{"compound": "Hf2(CN2)N2", "space_group": "#164", "method": "G0W0@r²SCAN (with r²SCAN's spin-orbit coupling added)", "calculated min. direct gap (G0W0, incl. SOC) [eV]": 4.02, "calculated difference between the direct and fundamental band gaps (G0W0+SOC) [eV]": 0.29}
{"compound": "Cd2Ge2SbP3", "space_group": "C2", "method": "G0W0@r²SCAN (with r²SCAN's spin-orbit coupling added)", "calculated min. direct gap (G0W0, incl. SOC) [eV]": 1.03, "calculated difference between the direct and fundamental band gaps (G0W0+SOC) [eV]": 0.00}
{"compound": "magnesium zinc sulfide (Mg2ZnS3)", "space_group": "#43", "method": "G0W0@r²SCAN (with r²SCAN's spin-orbit coupling added)", "calculated min. direct gap (G0W0, incl. SOC) [eV]": 4.83, "calculated difference between the direct and fundamental band gaps (G0W0+SOC) [eV]": 0.00}
{"compound": "bismuth oxide (Bi4O7)", "space_group": "#2", "method": "G0W0@r²SCAN (with r²SCAN's spin-orbit coupling added)", "calculated min. direct gap (G0W0, incl. SOC) [eV]": 2.50, "calculated difference between the direct and fundamental band gaps (G0W0+SOC) [eV]": 0.15}
{"compound": "Zn3WN4", "space_group": "Pmn21", "method": "G0W0@r²SCAN (with r²SCAN's spin-orbit coupling added)", "calculated min. direct gap (G0W0, incl. SOC) [eV]": 4.07, "calculated difference between the direct and fundamental band gaps (G0W0+SOC) [eV]": 0.25}
{"compound": "rubidium tungstate", "space_group": "#12", "method": "G0W0@r²SCAN (with r²SCAN's spin-orbit coupling added)", "calculated min. direct gap (G0W0, incl. SOC) [eV]": 7.56, "calculated difference between the direct and fundamental band gaps (G0W0+SOC) [eV]": 0.17}
{"compound": "GeAs4Te7", "space_group": "#164", "method": "G0W0@r²SCAN (with r²SCAN's spin-orbit coupling added)", "calculated min. direct gap (G0W0, incl. SOC) [eV]": 0.57, "calculated difference between the direct and fundamental band gaps (G0W0+SOC) [eV]": 0.17}
{"compound": "lutetium gallium oxide (LuGaO3)", "space_group": "#185", "method": "G0W0@r²SCAN (with r²SCAN's spin-orbit coupling added)", "calculated min. direct gap (G0W0, incl. SOC) [eV]": 5.04, "calculated difference between the direct and fundamental band gaps (G0W0+SOC) [eV]": 0.00}
{"compound": "Y2Te5O13", "space_group": "P-1", "method": "G0W0@r²SCAN (with r²SCAN's spin-orbit coupling added)", "calculated min. direct gap (G0W0, incl. SOC) [eV]": 4.95, "calculated difference between the direct and fundamental band gaps (G0W0+SOC) [eV]": 0.06}
{"compound": "MgHg2CdSe4", "space_group": "I-42m", "method": "G0W0@r²SCAN (with r²SCAN's spin-orbit coupling added)", "calculated min. direct gap (G0W0, incl. SOC) [eV]": 1.21, "calculated difference between the direct and fundamental band gaps (G0W0+SOC) [eV]": 0.00}
{"compound": "Zn2SiTe4", "space_group": "I-42m", "method": "G0W0@r²SCAN (with r²SCAN's spin-orbit coupling added)", "calculated min. direct gap (G0W0, incl. SOC) [eV]": 2.61, "calculated difference between the direct and fundamental band gaps (G0W0+SOC) [eV]": 0.53}
{"compound": "niobium palladium selenide (Nb2Pd3Se8)", "space_group": "#55", "method": "G0W0@r²SCAN (with r²SCAN's spin-orbit coupling added)", "calculated min. direct gap (G0W0, incl. SOC) [eV]": 0.99, "calculated difference between the direct and fundamental band gaps (G0W0+SOC) [eV]": 0.09}
{"compound": "Cd3BeTe4", "space_group": "P-43m", "method": "G0W0@r²SCAN (with r²SCAN's spin-orbit coupling added)", "calculated min. direct gap (G0W0, incl. SOC) [eV]": 2.13, "calculated difference between the direct and fundamental band gaps (G0W0+SOC) [eV]": 0.00}
{"compound": "matlockite lead fluorochloride", "method": "G0W0@r²SCAN (with r²SCAN's spin-orbit coupling added)", "calculated min. direct gap (G0W0, incl. SOC) [eV]": 5.14, "calculated difference between the direct and fundamental band gaps (G0W0+SOC) [eV]": 0.06}
{"compound": "LaAsS", "space_group": "Pnma", "method": "G0W0@r²SCAN (with r²SCAN's spin-orbit coupling added)", "calculated min. direct gap (G0W0, incl. SOC) [eV]": 0.73, "calculated difference between the direct and fundamental band gaps (G0W0+SOC) [eV]": 0.04}
{"compound": "ordered Mg0.25Cd0.75S", "space_group": "#215", "method": "G0W0@r²SCAN (with r²SCAN's spin-orbit coupling added)", "calculated min. direct gap (G0W0, incl. SOC) [eV]": 3.10, "calculated difference between the direct and fundamental band gaps (G0W0+SOC) [eV]": 0.00}